DFT results

## CaP2N4 [Cc], neutral calcium vacancy, 28-atom supercell, referenced to the pure elements
GGA-PBEsol results
defect formation energy: 7.46 eV

## NbCoNiAl [F-43m], neutral aluminum-on-nickel antisite defect, 32-atom supercell, referenced to the pure elements
optB88-vdW results
remark: doubtful: it includes the strain energy of another functional's geometry
defect formation energy: 0.68 eV

## Pt3Cu2 [P4/m]
MACE-MPA-0 (machine-learned potential) results
lowest optical phonon at the zone centre (negative if imaginary): 81.50 cm⁻¹

## Sc3Ir2CoSn3 [P-62m], neutral scandium vacancy, 27-atom supercell, referenced to the pure elements
r2SCAN meta-GGA results
defect formation energy: 4.02 eV

## Ba2IrAu [R3m]
DFT-LDA results
density of states within about 0.4 eV of the Fermi level: 0.705 states/eV per atom

## BaRh3Ge2 [P6/mmm]
HSEsol results
shear modulus (Hill average): 82.40 GPa
Young's modulus (Hill average): 209.2 GPa
elastic constant C11: 239.6 GPa
elastic constant C12: 70.15 GPa
elastic constant C13: 117.1 GPa
elastic constant C33: 300.5 GPa

## magnesium dicarbide (MgC2) [P42/mnm], indium on the magnesium site, substitution level 1/16
HSE06 hybrid DFT results
remark: doubtful: it includes the strain energy of another functional's geometry
substitution energy: 3.44 eV

## LiGaO2 [I-42d], (110) surface, 9.5 Å film
HSE06 hybrid DFT results
ionization potential: 7.30 eV

## NiAgCu4Al2(11-20) slab [R3m], thickness t = 4.1 Å
SG4 results
remark: doubtful
density of states within about 0.2 eV of the Fermi level: 0.383 states/eV per atom

## Ta2WMn [Fm-3m]
PET-OMat-S (machine-learned potential) results
energy of formation: -0.13 eV per atom

## Ag2CuAl2 [Imm2]
GGA-PBEsol results
volume: 15.1 Å³ per atom

## SrAg3Ga [I4mm]
GGA-PBEsol results
density of states within about 0.2 eV of the Fermi level: 0.469 states/eV per atom

## Y6PbGe3Si4 [P1]
GGA-PBEsol results
volume: 21.4 Å³ per atom

## ErH3 [P-3c1], neutral H vacancy (9-fold site), 24-atom cell
HISS results
remark: doubtful: the result may owe much to the strain of another method's geometry
density of states within about 0.4 eV of the Fermi level: 0.034 states/eV per atom
spin polarisation near the Fermi level: 69.52 %

## Y3AgZn2(101) slab [P4/mmm], thickness t = 10.1 Å
r2SCAN meta-GGA results
work function: 3.36 eV

## MoZn3(0001) slab [P63/mmc], thickness t = 6.6 Å
r2SCAN meta-GGA results
computed band gap: 0.00 eV

## Pt3In2 [P63/mmc], iron on the indium site (site 3 of 3), substitution level 1/16
PET-OMat-S (machine-learned potential) results
substitution energy: 1.53 eV

## In4Ga4P3As5 [P3m1], Al substituting for Ga (site 3 of 4), 1 in 12
GGA-PBEsol results
computed gap between filled and empty levels: 0.000 eV

## CuSiP2 [I-42d]
r2SCAN meta-GGA results
lattice constant a: 5.258 Å
lattice constant c: 10.26 Å
density: 3.597 g/cm³
mean distance to the nearest neighbour: 2.256 Å
mean distance from Cu to its 4 nearest neighbours: 2.254 Å

## Sc4TeS3Se [P-1]
GGA-PBEsol results
volume: 20.6 Å³ per atom

## PtSSe [P-3m1], neutral selenium-on-sulfur antisite defect, 24-atom supercell, referenced to the pure elements
rev-vdW-DF2 results
defect formation energy: 0.11 eV

## zinc blende beryllium selenide [F-43m]
GGA-PBEsol results
bulk modulus: 79 GPa
measured: bulk modulus 92 GPa (zincblende)

## ScZnGaAl [Pmmm]
HSE06 hybrid DFT results
density of states within about 0.4 eV of the Fermi level: 0.254 states/eV per atom

## Mo2Ni [I4/mcm], (101) surface, 9.2 Å film
r2SCAN meta-GGA results
work function: 4.57 eV

## Mg14InBi [P-6m2], lithium on the magnesium site (next to 1 Bi, 1 In and 10 Mg), substitution level 1/42
SevenNet-l3i5 (machine-learned potential) results
substitution energy: -0.26 eV

## Zr2Co3Si4 [P21/c], Nb substituting for Zr, 1 in 8
HSE06 hybrid DFT results
substitution energy: 0.60 eV

## delta′-niobium(III) nitride, hydrogen on the nitrogen site, substitution level 1/18
r2SCAN meta-GGA results
substitution energy: 3.26 eV

## Ti2ZnSn(100) slab [I4/mmm], thickness t = 6.0 Å
rev-vdW-DF2 results
density of states within about 0.2 eV of the Fermi level: 1.026 states/eV per atom

## gallium orthovanadate (GaVO4) [P2/c]
HSE06 hybrid DFT results
lattice constant a: 4.442 Å
lattice constant b: 5.472 Å
lattice constant c: 4.742 Å
density: 5.322 g/cm³
mean distance to the nearest neighbour: 1.794 Å
mean distance from Ga to its 6 nearest neighbours: 1.997 Å

## Sc3BiSbTe [C2]
WC results
density of states within about 0.4 eV of the Fermi level: 0.489 states/eV per atom

## SrCaGaSi [Amm2]
HSE06 hybrid DFT results
density of states within about 0.4 eV of the Fermi level: 0.281 states/eV per atom

## LaZnSi [Cmcm]
PET-OMAD-S (machine-learned potential) results
volume: 21.6 Å³ per atom